formula, system, theory, remark, result
reduced-density amorphous InGaZnO₄ (ρ = 5.24 g cm⁻³), "Zn atom (bonded to 4 O; 3.76 Å from the defect) at interstitial H (charge +1; as a hydroxyl; nearest metals Ga at 2.3 Å, Zn at 2.6 Å, Zn at 2.8 Å, Ga at 3.3 Å and In at 3.5 Å)", r²SCAN, such values missed their lab check; a learned potential made the glass, quadrupole coupling C_Q of ⁶⁷Zn -20.5 MHz; field-gradient asymmetry η 0.17
clean molybdenum (110) surface, "reaction MoCl5 → MoCl5* (between the inhibitors) at a full inhibitor layer of pivalic acid (bound by tBuCOOH → C5H9O* + O* + ½ H2; 2.6 per nm²), slab cell with a surface area of 1.54 nm²", optB88-vdW//r²SCAN+rVV10, not checked against measurements; other bonds change too, reaction energy (from the separated reactants to the adsorbed products) -1.51 eV